Simulation summary

PET-MAD-S 1.6 (machine-learned potential) run on BeMgSi2P4 (I-4) finished: softest optical mode frequency at q = 0 (negative if unstable) = 152.0 cm⁻¹, orientation-averaged phonon thermal conductivity at 300 K = 37.83 W m⁻¹ K⁻¹, lattice thermal conductivity κ_⊥ (normal to c) at 300 K = 38.65 W m⁻¹ K⁻¹, lattice thermal conductivity κ_L along c at 300 K = 36.18 W m⁻¹ K⁻¹, orientation-averaged phonon thermal conductivity at 300 K for isotopically pure material = 38.85 W m⁻¹ K⁻¹
PET-MAD-S 1.6+D3(BJ) (machine-learned potential) run on MgZnSi2Sb3P (P1), +1.6% uniaxial strain along [001] finished: softest optical mode frequency at q = 0 (negative if unstable) = 60.93 cm⁻¹
MACE-MPA-0+D3(BJ) (machine-learned potential) run on Na2SICl3Br2 (Fmm2) (remark: doubtful: it relaxed to a cell whose proportions differ from the given one's by over 8%) finished: softest optical mode frequency at q = 0 (negative if unstable) = -50.04 cm⁻¹
PET-OMAD-S+D3(BJ) (machine-learned potential) run on Bi3S3O2 (I4/mmm) finished: softest optical mode frequency at q = 0 (negative if unstable) = 11.79 cm⁻¹
HSE06 run on Ga3Al2P2Sb3 (R3m), biaxial ε_∥ = -0.5%, (0001) plane finished: softest optical mode frequency at q = 0 (negative if unstable) = 38.64 cm⁻¹
HSE06 run on MoSi2-type Au2Al, +1.6% strain along [110], no Poisson relaxation finished: softest optical mode frequency at q = 0 (negative if unstable) = 78.72 cm⁻¹
PBEsol run on TiMoPd (P4/nmm) finished: softest optical mode frequency at q = 0 (negative if unstable) = 99.73 cm⁻¹
PBEsol run on Cu2Pb3Se2Te3 (R3m) finished: softest optical mode frequency at q = 0 (negative if unstable) = -28.81 cm⁻¹